At the ωB97X-D3(BJ) level, the transition state of the gas-phase silylation Ni(CH2CHCH2)Cp + Si2H6 → Ni(SiH3)Cp + SiH3CH2CHCH2 (on the S = 1 surface) shows a magnitude of the imaginary frequency of 116 cm-1, a Ni-Si distance (additional bond between the two reactants) of 2.38 Å, a Ni-Si Mayer bond order (additional bond between the two reactants) of 0.46, a total Hirshfeld charge on the first reactant's atoms of 0.20 e and a net spin population on the first reactant's atoms of 1.86. According to ωB97X-D3(BJ), the gas-phase CuCl + CH4 → CuH(CH3)Cl oxidative addition transition state (on the S = 1 surface) has a magnitude of the imaginary frequency of 1355 cm-1, a total Hirshfeld charge on the first reactant's atoms of 0.07 e and a net spin population on the first reactant's atoms of 1.18. At the ωB97X-D3(BJ) level, the gas-phase protonolysis TS for Al(CH3)3 + HCOOH → Al(HCOO)(CH3)2 + CH4 (reaction path with spin multiplicity 1) shows a magnitude of the imaginary frequency of 886 cm-1 and a total Hirshfeld charge on the first reactant's atoms of -0.06 e. According to ωB97X-D3(BJ), the transition state of the gas-phase abstraction Pt(MeCp)(CH3)3 + H → Pt(cyclo[C(CH2)CHCHCHCH])(CH3)3 + H2 (doublet-state reaction) has a magnitude of the imaginary frequency of 1534 cm-1, a total Hirshfeld charge on the first reactant's atoms of 0.03 e and a net spin population on the first reactant's atoms of 0.55. According to ωB97X-D3(BJ), the transition state of the gas-phase silylation Pt(CH3)2(cod) + SiH4 → Pt(SiH3)(CH3)(cod) + CH4 (singlet path, step 2 of 2; cod: 1,5-cyclooctadiene) has a magnitude of the imaginary frequency of 938 cm-1, a Pt-H distance (additional bond between the two reactants) of 1.60 Å, a Pt-H Mayer bond order (additional bond between the two reactants) of 0.58, a C-Si distance (shorter additional bond between the two reactants) of 2.81 Å, a C-Si Mayer bond order (shorter additional bond between the two reactants) of 0.13 and a C-Si distance (longer additional bond between the two reactants) of 3.01 Å. At the ωB97X-D3(BJ) level, the transition state of the gas-phase oxidative addition MoCp2 + NH3 → MoH(NH2)Cp2 (reaction path with spin multiplicity 1) shows a magnitude of the imaginary frequency of 1240 cm-1 and a total Hirshfeld charge on the first reactant's atoms of 0.15 e. At the ωB97X-D3(BJ) level, the transition state of the gas-phase oxidative addition Ru(acac)2(CO) + NH3 → RuH(acac)2(NH2)(CO) (singlet path; acac: acetylacetonate) shows a magnitude of the imaginary frequency of 1004 cm-1 and a total Hirshfeld charge on the first reactant's atoms of -0.07 e. At the ωB97X-D3(BJ) level, the transition state of the gas-phase reaction HfCpCl3 + Si(OH)3(Si(OH)3) → Hf(Si(OH)3)CpCl2 + SiCl(OH)3 (singlet path; second reactant: a molecular model of an oxygen vacancy, which is an Si-Si bond; surface modeled: silica) (remark: another of the model's groups binds in the highest saddle, which may lie too low) shows a magnitude of the imaginary frequency of 34 cm-1, a Hf-O distance (shorter additional bond between the two reactants) of 2.20 Å, a Hf-O Mayer bond order (shorter additional bond between the two reactants) of 0.44, a Hf-O distance (longer additional bond between the two reactants) of 2.22 Å, a Hf-O Mayer bond order (longer additional bond between the two reactants) of 0.45 and a total Hirshfeld charge on the first reactant's atoms of -0.01 e. According to ωB97X-D3(BJ), the transition state of the gas-phase oxygen transfer RhCl(CO)2 + N2O → RhOCl(CO)2 + N2 (reaction path with spin multiplicity 1) has a magnitude of the imaginary frequency of 1125 cm-1, a total Hirshfeld charge on the first reactant's atoms of 0.03 e and a magnitude of the net spin population on the first reactant's atoms of 0.26. At the ωB97X-V level, the transition-state structure for vapor-phase formation of MoH(O)F3 and SiF(OSiH3)3 from MoOF4 and SiH(OSiH3)3 (singlet path; second reactant: a molecular model of a hydride; surface modeled: silica) shows a magnitude of the imaginary frequency of 144 cm-1, a Mo-Si distance (additional bond between the two reactants) of 3.05 Å, a Mo-Si Mayer bond order (additional bond between the two reactants) of 0.23 and a total Hirshfeld charge on the first reactant's atoms of 0.03 e. According to ωB97X-D3(BJ), TS(WF6 + Si2Cl6 → W(SiCl3)F5 + SiCl3F, gas-phase silylation) (reaction path with spin multiplicity 1) has a magnitude of the imaginary frequency of 116 cm-1 and a total Hirshfeld charge on the first reactant's atoms of 0.28 e. At the ωB97X-D3(BJ) level, the transition state of the gas-phase ligand exchange TiI4 + TiCl4 → TiClI3 + TiCl3I (singlet path, step 2 of 2) shows a magnitude of the imaginary frequency of 48 cm-1 and a total Hirshfeld charge on the first reactant's atoms of 0.06 e. According to ωB97X-D3(BJ), the transition state of the gas-phase ligand exchange Cu(Me-amd) + AlCl3 → CuCl + Al(Me-amd)Cl2 (singlet path, step 2 of 2; Me-amd: N,N'-dimethylacetamidinate) has a magnitude of the imaginary frequency of 122 cm-1, a Cu-Al distance (additional bond between the two reactants) of 2.47 Å, a Cu-Al Mayer bond order (additional bond between the two reactants) of 0.14, a Cu-Cl distance (additional bond between the two reactants) of 2.46 Å, a Cu-Cl Mayer bond order (additional bond between the two reactants) of 0.33 and a total Hirshfeld charge on the first reactant's atoms of 0.36 e. At the ωB97X-D3(BJ) level, the gas-phase MoCl4 + H2O → MoH(OH)Cl4 oxidative addition transition state (reaction path with spin multiplicity 1) shows a magnitude of the imaginary frequency of 1147 cm-1 and a total Hirshfeld charge on the first reactant's atoms of 0.06 e. According to ωB97X-D3(BJ), the transition state of the gas-phase ligand exchange MoO2Br2 + Zn(C2H5)2 → MoO2(C2H5)Br + Zn(C2H5)Br (singlet path) has a magnitude of the imaginary frequency of 100 cm-1 and a total Hirshfeld charge on the first reactant's atoms of 0.00 e. According to ωB97X-D3(BJ), the Ga(CH3)3 + SiH2I2 → Ga(CH3)2I + SiH2ICH3 ligand-exchange transition state in the gas phase (reaction path with spin multiplicity 1) has a magnitude of the imaginary frequency of 122 cm-1 and a total Hirshfeld charge on the first reactant's atoms of 0.16 e.